Calculated properties

Task: estimate the PBEsol result for MgCdZn2O4 (space group I-4m2).
Answer: average volume per atom 11 Å³ per atom

Q: What does PBEsol give for MgCo2BiO6 (space group R3) ((0001) biaxial strain, ε = -3%)?
A: The average volume per atom is 10 Å³ per atom.

Task: estimate the r2SCAN result for Ca2RuCoSn4 (space group Amm2) ((001) biaxial strain, ε = +1.5%) (remark: doubtful).
Answer: D(E) averaged from about 0.2 eV below to about 0.2 eV above EF 0.484 states/eV per atom

Q: What does PBEsol give for Mn2N (space group Pnnm) ((001) biaxial strain, ε = +2%)?
A: The calculated band gap is 0.0 eV.

Task: estimate the PBEsol result for W2NbAl5 (space group I4/mmm).
Answer: D(E) averaged from about 0.2 eV below to about 0.2 eV above EF 0.546 states/eV per atom, Voigt–Reuss–Hill shear modulus 59.05 GPa, Young's modulus (Voigt–Reuss–Hill average) 158.1 GPa, elastic constant C11 207.1 GPa, elastic constant C12 190.8 GPa and elastic constant C13 105.3 GPa

Task: estimate the SevenNet-0 (machine-learned potential) result for Cs2O (space group R-3m) (at the lattice parameters of Rb2O).
Answer: Voigt–Reuss–Hill shear modulus 5.23 GPa, Young's modulus (Voigt–Reuss–Hill average) 14.10 GPa, elastic constant C11 30.58 GPa, elastic constant C12 11.09 GPa, elastic constant C13 9.66 GPa and elastic constant C33 20.46 GPa

Q: What does r²SCAN+D3(BJ)-ATM give for Y3ScO6 (space group R3) (uniaxially strained by -1.6% along [0001])?
A: The energy difference ΔE with respect to the unstrained lattice is 1.611 meV per atom and the uniaxial tensile stress (negative in compression) is -2.349 GPa.

Task: estimate the MACE-MPA-0 (machine-learned potential) result for BaSr5O6 (space group C2/m).
Answer: ΔEf -2.8 eV/atom

Q: What does HSE06 give for Cd4SeTe3 (space group P3m1)?
A: The ΔEf is -0.6 eV/atom.

Task: estimate the mTASK result for BaPdBiO6 (space group P312).
Answer: D(E) averaged from about 0.2 eV below to about 0.2 eV above EF 1.014 states/eV per atom

Task: estimate the HSE06 result for 15R-ZnS (space group R3m).
Answer: calculated direct gap Eg,dir 3.413 eV
In experiments on ZnS (zincblende, F-43m), the band gap is 3.8 eV (direct).

Task: estimate the B3LYP result for SrGe2I6 (space group C2/m) ((001) biaxial strain, ε = +2%).
Answer: calculated direct gap Eg,dir 3.481 eV

Q: What does r2SCAN give for HgZn3Se2Te2 (space group Pmm2)?
A: The Voigt–Reuss–Hill shear modulus is 22.46 GPa, the Young's modulus (Voigt–Reuss–Hill average) is 59.10 GPa, the Poisson's ratio νH in the Hill approximation is 0.316, the longitudinal wave velocity of the polycrystalline aggregate is 3.663 km/s and the vt (polycrystal) is 1.900 km/s.

Q: What does HSE06 give for CuAl2PSe2 (space group I-4m2)?
A: The calculated band gap is 2.1 eV.

Task: estimate the rev-vdW-DF2 result for HfZrTiPtS8 (space group P2/m).
Answer: average volume per atom 20 Å³ per atom

Task: estimate the PBEsol result for Mn5B2 (space group C2/c) (uniaxially strained by +3% along [010]).
Answer: maximum first-shell bond length around manganese 2.126 Å and mean strain normal to the load axis -0.919 %

Q: What does PBEsol+DMFT give for Cs2NaFeClF5 (space group I4mm)?
A: The largest persistent d-electron local moment in the paramagnet is 4.809 μB and the maximum instantaneous local moment of a d shell is 4.827 μB.

Q: What does rSCAN give for ZrNbCoSi2 (space group I-4m2)?
A: The D(E) averaged from about 0.2 eV below to about 0.2 eV above EF is 0.540 states/eV per atom, the spin polarization P close to the Fermi level is 3.43 % and the largest single-site spin moment (m_max) is 1.538 μB.

Q: What does HSE06@PBE give for HfWO5 (space group Pm) ((001) biaxial strain, ε = +2%)?
A: The calculated direct gap Eg,dir is 3.344 eV.

Q: What does PBEsol+DMFT give for Cu2TiTe3 (space group P21/m)?
A: The largest persistent d-electron local moment in the paramagnet is 0.147 μB, the maximum instantaneous local moment of a d shell is 1.599 μB and the effective mass enhancement is 1.150.

Q: What does SG4 give for Ca2LaPt2PdGa3 (space group Amm2) (at 6 GPa)?
A: The D(E) averaged from about 0.2 eV below to about 0.2 eV above EF is 0.542 states/eV per atom.

Q: What does r2SCAN give for LaNiCu2 (space group R3m)?
A: The D(E) averaged from about 0.2 eV below to about 0.2 eV above EF is 0.497 states/eV per atom and the mean magnitude of the group velocity on the Fermi surface is 3.802 10⁵ m/s.

Task: estimate the r²SCAN+SOC result for RbUO3Cl (space group P21/m) (+3% uniaxial strain along [100], other dimensions held).
Answer: energy difference ΔE with respect to the unstrained lattice 2.874 meV per atom and uniaxial tensile stress (negative in compression) 1.388 GPa

Q: What does LDA+U give for Cs2NiBr5 (space group P4/mmm)?
A: The average volume per atom is 32 Å³ per atom.